compound, case, method, remark, adsorption free energy in the harmonic approximation at 200 °C and 10 Pa [eV], adsorption free energy in the harmonic approximation at 300 °C and 10 Pa [eV], adsorption free energy in the harmonic approximation at 400 °C and 10 Pa [eV]
AlH(CH₃)Cl adsorbed on the Al/Ir termination of IrAl(110), -, RPBE//rev-vdW-DF2, the same calculation in rev-vdW-DF2 missed its lab check on binding energies; a bond is so stretched that an adsorbate may be little more than its pieces, -0.97, -0.71, -0.44
"CH₃OH(ads) on Si-terminated TiSi₂(111), C54 phase", -, rev-vdW-DF2, this method missed its lab check on binding energies, 0.73, 0.97, 1.20
Al(CH₃CH(CH₂)CH₃)Cl₂ adsorbate on Al₃Ti(110) with Al termination, -, rev-vdW-DF2, this method missed its lab check on binding energies, -0.53, -0.25, 0.02
MoBr₃_ads on molybdenum (111), -, optB88-vdW//rev-vdW-DF2, "the same calculation in rev-vdW-DF2 missed its lab check on binding energies; some starts fell apart, so it may be short-lived", -5.87, -5.58, -5.29
cyclo[CH(CH₃)CH₂CH₂CH₂CH₂]* on Rh(211), -, r²SCAN+rVV10//rev-vdW-DF2, the same calculation in rev-vdW-DF2 missed its lab check on binding energies; the slab's lower magnetic state isn't used, 0.12, 0.38, 0.64
SiI₂/NbSi₂(101̄2) (Si-terminated), -, rev-vdW-DF2, "this method missed its lab check on binding energies; the surface itself rearranges; some starts fell apart, so it may be short-lived", -1.07, -0.80, -0.53
Co(tmeda)Cl2 adsorbed on Co/Si-terminated CoSi(100), tmeda: tetramethylethylenediamine, optB88-vdW//rev-vdW-DF2, the same calculation in rev-vdW-DF2 missed its lab check on binding energies, -1.95, -1.61, -1.27
SiCl(CH₃)₃_ads on nickel (111), -, r²SCAN+rVV10//rev-vdW-DF2, the same calculation in rev-vdW-DF2 missed its lab check on binding energies, 0.48, 0.71, 0.95
AlH2Cp adsorbed on Al-terminated θ-CuAl2(001), -, r²SCAN+rVV10//rev-vdW-DF2, the same calculation in rev-vdW-DF2 missed its lab check on binding energies, -0.68, -0.41, -0.15
CH₄ adsorbed on the Al/Co termination of CoAl(110), -, r²SCAN+rVV10//rev-vdW-DF2, the same calculation in rev-vdW-DF2 missed its lab check on binding energies; the slab's lower magnetic state isn't used, 0.67, 0.82, 0.97
cyclo[CH2CH2CH2CH2CH2] adsorbed on Si-terminated tetragonal MoSi2(112), -, r²SCAN+rVV10//rev-vdW-DF2, the same calculation in rev-vdW-DF2 missed its lab check on binding energies, 0.71, 0.94, 1.16
"SiHF₃/RuSi(110) (CsCl-type, Ru/Si-terminated)", -, optB88-vdW//rev-vdW-DF2, "the same calculation in rev-vdW-DF2 missed its lab check on binding energies; a pose with a barely broken bond is lower; some starts fell apart, so it may be short-lived", 0.83, 1.04, 1.25
Al(N(CH3)2)2(EtCp) adsorbed on Al-terminated RuAl(100), -, optB88-vdW//rev-vdW-DF2, the same calculation in rev-vdW-DF2 missed its lab check on binding energies, -1.63, -1.26, -0.90
O₂ adsorbed on the Co/Si termination of CoSi₂(110), -, r²SCAN+rVV10//rev-vdW-DF2, the same calculation in rev-vdW-DF2 missed its lab check on binding energies, -1.92, -1.68, -1.44
cyclic surface species [CH₂CH₂CH₂CH₂CH₂] on the Si termination of TaSi₂(101̄2), -, r²SCAN+rVV10//rev-vdW-DF2, the same calculation in rev-vdW-DF2 missed its lab check on binding energies, 0.69, 0.92, 1.14
CH2NCCH adsorbed on Ru(10-11), -, r²SCAN+rVV10//rev-vdW-DF2, the same calculation in rev-vdW-DF2 missed its lab check on binding energies, -3.55, -3.24, -2.94
C₂H₆ adsorbate on the Si termination of TiSi(210) (axis convention b < c < a), -, rev-vdW-DF2, this method missed its lab check on binding energies, 0.68, 0.89, 1.09
Si₃H₈ adsorbed on the Si/Ti termination of Ti₅Si₃(0001), -, rev-vdW-DF2, this method missed its lab check on binding energies; the program warned about an electronic state, -1.28, -0.99, -0.71
CH2CHCHCCH2 adsorbed on Ni/Si-terminated NiSi(010) (axes b < a < c), -, RPBE//rev-vdW-DF2, the same calculation in rev-vdW-DF2 missed its lab check on binding energies, -0.36, -0.04, 0.28
CH₂CO_ads on platinum (111), -, optB88-vdW//rev-vdW-DF2, the same calculation in rev-vdW-DF2 missed its lab check on binding energies, -0.50, -0.24, 0.02
SiH₃CH₃ adsorbate on the Si termination of HfSi(210) (axis convention b < c < a), -, rev-vdW-DF2, this method missed its lab check on binding energies, -0.04, 0.22, 0.46
SiFI₃/Mo₃Si(110) (Si-terminated), -, r²SCAN+rVV10//rev-vdW-DF2, "the same calculation in rev-vdW-DF2 missed its lab check on binding energies; some starts fell apart, so it may be short-lived", -0.92, -0.65, -0.38
CpH adsorbed on Al-terminated Al3Ta(110), -, r²SCAN+rVV10//rev-vdW-DF2, the same calculation in rev-vdW-DF2 missed its lab check on binding energies, 0.42, 0.68, 0.95
AlHCl₂ adsorbed on the Al/Sc termination of Al₃Sc(111), -, r²SCAN+rVV10//rev-vdW-DF2, the same calculation in rev-vdW-DF2 missed its lab check on binding energies, -0.52, -0.27, -0.03
CH₃OH on Si-terminated tetragonal WSi₂(112), -, r²SCAN+rVV10//rev-vdW-DF2, the same calculation in rev-vdW-DF2 missed its lab check on binding energies, 0.33, 0.56, 0.80
H₂ adsorbed on the (010) surface of ScSi with mixed Sc/Si termination (lattice parameters c < a < b), -, RPBE//rev-vdW-DF2, the same calculation in rev-vdW-DF2 missed its lab check on binding energies, 0.83, 1.01, 1.18
H₂O adsorbed on Al-terminated γ-TiAl(110), -, rev-vdW-DF2, this method missed its lab check on binding energies, 0.49, 0.69, 0.89
CH₃CH₂CH₃_ads on copper (111), -, r²SCAN+rVV10//rev-vdW-DF2, the same calculation in rev-vdW-DF2 missed its lab check on binding energies, 0.65, 0.86, 1.07
SiH3N(CH3)2 adsorbed on Si-terminated ZrSi2(021) (axes c < a < b), -, r²SCAN+rVV10//rev-vdW-DF2, the same calculation in rev-vdW-DF2 missed its lab check on binding energies, 0.22, 0.52, 0.81
C₂H₆_ads on iridium (211), -, r²SCAN+rVV10//rev-vdW-DF2, the same calculation in rev-vdW-DF2 missed its lab check on binding energies, 0.43, 0.64, 0.84
TaF₄* on the N-terminated ε-TaN(101̄1) surface, -, r²SCAN+rVV10//rev-vdW-DF2, the same calculation in rev-vdW-DF2 missed its lab check on binding energies, -3.42, -3.12, -2.83
HCl adsorbed on Ni-terminated δ-Ni2Si(100) (axes b < a < c), -, RPBE//rev-vdW-DF2, "the same calculation in rev-vdW-DF2 missed its lab check on binding energies; some starts fell apart, so it may be short-lived", 0.87, 1.07, 1.26